At the r²SCAN level, ThPt3Al2 (space group P6/mmm) shows a magnetic moment of 0.00 μB per atom.
At the r²SCAN level, CaPdPb₂ (space group Cmcm, no. 63) shows a magnetic moment of 0.00 μB per atom.
At the r²SCAN level, Hf₃Sn₂O₈ (space group P2₁/c, no. 14) shows a magnetic moment of 0.00 μB per atom.
At the r²SCAN level, Ni₂Ga₂Sb (space group P3m1, no. 156) shows a magnetic moment of 0.00 μB per atom.